DFT results

1. Mg<sub>2</sub>YCu<sub>2</sub>Ge<sub>2</sub> in R-3m, Sn on the Ge site (SnGe), 1 in 8: optB88-vdW D(E) averaged from about 0.4 eV below to about 0.4 eV above E<sub>F</sub> 0.237 states/eV per atom